DFT results

Task: estimate the HSE06 hybrid DFT result for a sheet of Pd2MnO6 (P-31m) (2 layers thick).
Answer: calculated electronic band gap 2.85 eV

Q: What does M08-HX give for ordered In0.75Al0.25Sb (Fmm2)?
A: The calculated electronic band gap is 3.14 eV.

Q: What does r2SCAN meta-GGA give for the (001) face of Co5TaTi6 (Immm) (12.6 Å thick film) (remark: doubtful)?
A: The calculated electronic band gap is 0.00 eV.

Task: estimate the DFT (PBEsol) result for the (001) face of CdFrI3 (C2/m) (12.2 Å thick film).
Answer: calculated electronic band gap 2.92 eV

Q: What does HSE03 give for the (100) face of Cd2OSe (Pnma) (9.0 Å thick film)?
A: The calculated electronic band gap is 0.60 eV.

Q: What does vdW-DF3-opt2 give for ordered CdSiP0.5As1.5 (C2)?
A: The calculated electronic band gap is 0.67 eV.

Q: What does r2SCAN meta-GGA give for the (001) face of AgAu2Pd6 (C2/m) (7.9 Å thick film)?
A: The calculated electronic band gap is 0.00 eV.

Task: estimate the AM05 result for the (100) face of Pt5Ti (Cmmm) (7.7 Å thick film).
Answer: calculated electronic band gap 0.00 eV

Q: What does HSE06 hybrid DFT give for ZnSnSeTe (P6_3mc)?
A: The calculated electronic band gap is 0.99 eV.

Q: What does DFT-LDA give for the (100) face of Pt2PuSi2 (P4/nmm) (4.2 Å thick film) (remark: not the ground state)?
A: The calculated electronic band gap is 0.00 eV.

Q: What does MS1 give for Sc4Pd2AuGa (R-3m)?
A: The calculated electronic band gap is 0.00 eV.

Q: What does PBEsol+DMFT give for Fe9Se8 (Fm-3m)?
A: The calculated electronic band gap is 0.00 eV.

Task: estimate the HSEsol result for the (100) face of Al8Mo3 (C2/m) (9.0 Å thick film).
Answer: calculated electronic band gap 0.00 eV

Task: estimate the PBEsol+DMFT result for VTaGe (P-62m).
Answer: calculated electronic band gap 0.00 eV

Q: What does vdW-DF-cx give for the (11-20) face of Pt3Rh (R-3m) (8.2 Å thick film)?
A: The calculated electronic band gap is 0.00 eV.

Task: estimate the DFT (PBEsol) result for a (100) film of RuTi2Si2 (thickness ≈ 9 Å, indices referred to the ordered cell).
Answer: calculated electronic band gap 0.00 eV

Task: estimate the PBEsol+D3(BJ) result for Ga2Al2SbP3 (Pm).
Answer: calculated electronic band gap 0.54 eV

Q: What does HSE06 hybrid DFT give for the (100) surface of Ag4Al (I4/m) (9.5 Å film)?
A: The calculated electronic band gap is 0.00 eV.

Q: What does r2SCAN meta-GGA give for In2Al3NAs3Sb (Cm)?
A: The calculated electronic band gap is 0.00 eV.

Task: estimate the HSE06 hybrid DFT result for HfTiN (P3m1).
Answer: calculated electronic band gap 0.00 eV

Task: estimate the DFT (PBEsol) result for the (001) face of Pd2B (Pnnm) (7.8 Å thick film).
Answer: calculated electronic band gap 0.00 eV

Task: estimate the HISS+SOC result for TiGa2F8 (C2/m).
Answer: calculated electronic band gap 3.93 eV

Q: What does DFT-LDA give for Ni3Ge (Pmmn)?
A: The calculated electronic band gap is 0.00 eV.

Q: What does HISS give for a sheet of SnGeTe3 (P-31m) (2 layers thick)?
A: The calculated electronic band gap is 0.00 eV.

Q: What does HISS+SOC give for the (11-20) face of AuLiC2 (P-6m2) (9.4 Å thick film)?
A: The calculated electronic band gap is 2.35 eV.

Q: What does HSE03 give for the (001) face of AlSiP3 (Pnma) (6.1 Å thick film)?
A: The calculated electronic band gap is 1.68 eV.

Q: What does HSEsol give for CdAg2GeSe3Te (Cm)?
A: The calculated electronic band gap is 0.61 eV.

Q: What does HSE06+D3(BJ) give for Sn2O3 (C2/m)?
A: The calculated electronic band gap is 2.04 eV.

Task: estimate the PBEsol+DMFT result for CuCoRhIr (P3m1).
Answer: calculated electronic band gap 0.00 eV

Task: estimate the WC result for a (11-20) film of NiCoIn2Sb2 (roughly 9 Å in thickness, corresponding to a {110} face of the cubic parent).
Answer: calculated electronic band gap 0.00 eV

Q: What does HSE06 hybrid DFT give for a (001) film of AgCl (thickness ≈ 8 Å)?
A: The calculated electronic band gap is 2.54 eV.

Q: What does DFT (PBEsol) give for the (10-10) face of GaVO3 (P6_3/mmc) (10.9 Å thick film)?
A: The calculated electronic band gap is 0.00 eV.